Computed values

We ran r²SCAN on SnZnCu2Se3S (No. 1) and found that its rms vibrational amplitude of Cu in the a direction at 298 K is 0.132 Å, its r.m.s. amplitude of vibration of copper parallel to the b axis at 298 K is 0.130 Å, its u_rms,∥c(Cu, 298 K) is 0.130 Å, its rms vibrational amplitude of Zn in the a direction at 298 K is 0.115 Å, its r.m.s. amplitude of vibration of zinc parallel to the b axis at 298 K is 0.115 Å and its u_rms,∥c(Zn, 298 K) is 0.114 Å.
We ran r²SCAN on the palladium iridium fluoride PdIr2F9 (No. 150) and found that its u_rms,∥c(Pd, 298 K) is 0.096 Å, its Pd RMS displacement ⊥ c at 298 K is 0.105 Å, its u_rms,∥c(Ir, 298 K) is 0.074 Å, its Ir RMS displacement ⊥ c at 298 K is 0.085 Å, its u_rms,∥c(F, 298 K) is 0.131 Å and its F RMS displacement ⊥ c at 298 K is 0.124 Å.
When In5As3Se3 (No. 25) is calculated with r²SCAN+rVV10, the rms vibrational amplitude of Se in the a direction at 298 K is 0.160 Å, the r.m.s. amplitude of vibration of selenium parallel to the b axis at 298 K is 0.121 Å and the u_rms,∥c(Se, 298 K) is 0.128 Å.
When LaPO4 (P6222) is calculated with r²SCAN, the u_rms,∥c(La, 298 K) is 0.067 Å, the La RMS displacement ⊥ c at 298 K is 0.081 Å, the u_rms,∥c(P, 298 K) is 0.063 Å, the P RMS displacement ⊥ c at 298 K is 0.086 Å, the u_rms,∥c(O, 298 K) is 0.088 Å and the O RMS displacement ⊥ c at 298 K is 0.111 Å.
When ferroelectric monopotassium phosphate is calculated with r²SCAN, the rms vibrational amplitude of K in the a direction at 298 K is 0.145 Å, the r.m.s. amplitude of vibration of potassium parallel to the b axis at 298 K is 0.144 Å, the u_rms,∥c(K, 298 K) is 0.123 Å, the rms vibrational amplitude of H in the a direction at 298 K is 0.157 Å, the r.m.s. amplitude of vibration of hydrogen parallel to the b axis at 298 K is 0.155 Å and the u_rms,∥c(H, 298 K) is 0.168 Å.
We ran r²SCAN+rVV10 on chalcopyrite LISe and found that its u_rms,∥c(Li, 298 K) is 0.159 Å, its Li RMS displacement ⊥ c at 298 K is 0.155 Å, its u_rms,∥c(In, 298 K) is 0.120 Å, its In RMS displacement ⊥ c at 298 K is 0.129 Å, its u_rms,∥c(Se, 298 K) is 0.126 Å and its Se RMS displacement ⊥ c at 298 K is 0.126 Å.
When the barium cobalt rhodium oxide BaCoRhO6 (No. 1) is calculated with r²SCAN+U, the rms vibrational amplitude of Rh in the a direction at 298 K is 0.068 Å, the r.m.s. amplitude of vibration of rhodium parallel to the b axis at 298 K is 0.067 Å, the u_rms,∥c(Rh, 298 K) is 0.083 Å, the rms vibrational amplitude of O in the a direction at 298 K is 0.097 Å, the r.m.s. amplitude of vibration of oxygen parallel to the b axis at 298 K is 0.096 Å and the u_rms,∥c(O, 298 K) is 0.106 Å.
When CdSeO4 (Pmn21) is calculated with r²SCAN, the rms vibrational amplitude of O in the a direction at 298 K is 0.128 Å, the r.m.s. amplitude of vibration of oxygen parallel to the b axis at 298 K is 0.122 Å and the u_rms,∥c(O, 298 K) is 0.118 Å.
When MoCuTeO6 (No. 18) is calculated with r²SCAN+rVV10, the rms vibrational amplitude of Cu in the a direction at 298 K is 0.080 Å, the r.m.s. amplitude of vibration of copper parallel to the b axis at 298 K is 0.089 Å, the u_rms,∥c(Cu, 298 K) is 0.084 Å, the rms vibrational amplitude of Mo in the a direction at 298 K is 0.074 Å, the r.m.s. amplitude of vibration of molybdenum parallel to the b axis at 298 K is 0.095 Å and the u_rms,∥c(Mo, 298 K) is 0.084 Å.
We ran r²SCAN on the silver magnesium chromium oxide Ag2MgCr2O8 (No. 38) and found that its rms vibrational amplitude of Cr in the a direction at 298 K is 0.126 Å, its r.m.s. amplitude of vibration of chromium parallel to the b axis at 298 K is 0.115 Å, its u_rms,∥c(Cr, 298 K) is 0.106 Å, its rms vibrational amplitude of O in the a direction at 298 K is 0.151 Å, its r.m.s. amplitude of vibration of oxygen parallel to the b axis at 298 K is 0.159 Å and its u_rms,∥c(O, 298 K) is 0.138 Å.
When SrCrTeO6 (P312) is calculated with r²SCAN, the u_rms,∥c(Sr, 298 K) is 0.077 Å, the Sr RMS displacement ⊥ c at 298 K is 0.096 Å, the u_rms,∥c(Cr, 298 K) is 0.083 Å, the Cr RMS displacement ⊥ c at 298 K is 0.066 Å, the u_rms,∥c(Te, 298 K) is 0.078 Å and the Te RMS displacement ⊥ c at 298 K is 0.063 Å.
We ran r²SCAN on Zn(IO3)2 (zinc iodate) (No. 4) and found that its rms vibrational amplitude of Zn in the a direction at 298 K is 0.093 Å, its r.m.s. amplitude of vibration of zinc parallel to the b axis at 298 K is 0.123 Å, its u_rms,∥c(Zn, 298 K) is 0.092 Å, its rms vibrational amplitude of I in the a direction at 298 K is 0.091 Å, its r.m.s. amplitude of vibration of iodine parallel to the b axis at 298 K is 0.094 Å and its u_rms,∥c(I, 298 K) is 0.089 Å.